First-principles data

perovskite rubidium manganese trifluoride, under biaxial strain of +2.4% in the (001) plane, other dimensions fixed | CHGNet 0.3.0+D3(BJ) (machine-learned potential) | E(ε) − E(0): 8.115 meV atom⁻¹ | direction-averaged in-plane stress σip (positive for tension): 3.066 GPa
tetragonal BTO, -1.2% uniaxial deformation along [001] | SevenNet-0+D3(BJ) (machine-learned potential) | E(ε) − E(0): 0.480 meV atom⁻¹ | σ (uniaxial, tension positive): -0.998 GPa